I1 La5 Sn3 (No. 193); PBEsol; energy of formation -0.9 eV/atom
ordered BiTa<sub>0.5</sub>Nb<sub>1.5</sub>Ge<sub>2</sub>Sb (No. 107); PBEsol; energy of formation -0.3 eV/atom
Al1 Ga1 In1 P3 (No. 8); PET-OMat-S (machine-learned potential); energy of formation -0.4 eV/atom
Cl4 Mn1 Na2 (No. 55); PBE; energy of formation -1.5 eV/atom
W3S4Se2 (Cm); LDA (remark: doubtful: it includes the strain energy of another functional's geometry); energy of formation -0.9 eV/atom
Ge1 Ni1 Pt1 Si1 (No. 26); PBE (remark: doubtful: it includes the strain energy of another functional's geometry); energy of formation -0.4 eV/atom
ordered Sn<sub>0.25</sub>Si<sub>0.75</sub>C (No. 215); MACE-MPA-0 (machine-learned potential); energy of formation 0.1 eV/atom
ordered Ge<sub>0.5</sub>SiSn<sub>0.5</sub>C (No. 156); PBEsol; energy of formation 0.5 eV/atom